AuCuSn2 (space group Pnnm), uniaxial strain ε = +1% along [001]; DFT-PBE; lattice parameter a 5.327 Å; unit-cell edge length b 7.354 Å; lattice parameter c 4.436 Å; ρ 9.515 g cm⁻³; mean nearest-neighbour distance 2.725 Å; shortest Au–X distance (X in the first shell) 2.664 Å
SnPb2CGe2 (space group I-4m2); PET-OMAD-S (machine-learned potential); elastic stiffness coefficient c44 24.93 GPa; Poisson's ratio (Voigt–Reuss–Hill average) 0.322; aggregate compressional wave velocity VP 3.288 km/s; polycrystalline transverse sound velocity 1.684 km/s; elastic-constant Debye temperature TD 189.9 K